First-principles data

We ran DFT (PBEsol) on tetragonal Cu$_{2}$S (temperature: 300) and found that its lattice thermal conductivity along c at 300 K by the Boltzmann equation in PBEsol is 1.22 W/(m K). When Cu2S (phase not stated) is measured, the thermal conductivity is 0.00418 W/(cm K) (293.2 K).

When α-AlF3 [R-3c] (temperature: 300, grain: 20) is calculated with DFT (PBEsol), the lattice thermal conductivity along c at 300 K by the Boltzmann equation in PBEsol is 19.53 W/(m K). When AlF3 (phase not stated) is measured, the thermal conductivity is 0.31 W/(m K) (cross-plane, 0.194-0.544 um film on sapphire).

We ran DFT (PBEsol) on MgZn2Sb3 [P21/c] (temperature: 300) and found that its lattice thermal conductivity along c at 300 K by the Boltzmann equation in PBEsol is 0.82 W/(m K).

We ran DFT (PBEsol) on Ba4Zn4Sn19 [I-43m] (temperature: 300) and found that its lattice thermal conductivity along c at 300 K by the Boltzmann equation in PBEsol is 0.44 W/(m K).

We ran DFT (PBEsol) on BeGeP$_{2}$ [I-42d] (temperature: 300) and found that its lattice thermal conductivity along c at 300 K by the Boltzmann equation in PBEsol is 58.10 W/(m K).

When ZnAg$_{2}$SiTe$_{4}$ [I-4] (temperature: 300) is calculated with DFT (PBEsol), the lattice thermal conductivity along c at 300 K by the Boltzmann equation in PBEsol is 1.62 W/(m K).

We ran DFT (PBEsol) on Ga$_{4}$ZnON$_{4}$ [R3m] (temperature: 300, grain: 20) and found that its lattice thermal conductivity along c at 300 K by the Boltzmann equation in PBEsol is 48.45 W/(m K).

We ran DFT (PBEsol) on CuLuO$_{2}$ [R-3m] (temperature: 300) and found that its lattice thermal conductivity along c at 300 K by the Boltzmann equation in PBEsol is 15.69 W/(m K).

We ran DFT (PBEsol) on AlBeCuO$_{3}$ [R3m] (temperature: 300, grain: 20) and found that its lattice thermal conductivity along c at 300 K by the Boltzmann equation in PBEsol is 62.40 W/(m K).

We ran DFT (PBEsol) on ThIrSb [F-43m] (temperature: 300) and found that its lattice thermal conductivity along c at 300 K by the Boltzmann equation in PBEsol is 2.03 W/(m K).

We ran DFT (PBEsol) on SnAl$_{2}$O$_{5}$ [Cm] (temperature: 300, grain: 20) and found that its lattice thermal conductivity along c at 300 K by the Boltzmann equation in PBEsol is 15.76 W/(m K).

When Cu$_{2}$SiTe$_{3}$ [Pnma] (temperature: 300) is calculated with DFT (PBEsol), the lattice thermal conductivity along c at 300 K by the Boltzmann equation in PBEsol is 2.06 W/(m K).

When AlGe$_{2}$Si$_{2}$As [Pmn2$_{1}$] (temperature: 300) is calculated with DFT (PBEsol), the lattice thermal conductivity along c at 300 K by the Boltzmann equation in PBEsol is 49.58 W/(m K).